Computed values

crystal  space group  system  theory  theoretical energy gap [eV]
BaFePtO6  P-31c  spins alternating (0001) planes  MN12-SX  0.00
TiRuPtCu  Pmmm, orthorhombic  under an applied pressure of 6 GPa  DFT-PBEsol  0.00
ordered La₃InSn₀.₅Ge₀.₅  F222, orthorhombic  -  DFT-HSE06  0.00
YAu2Sn2  P4/nmm  -  DFT-PBEsol  0.00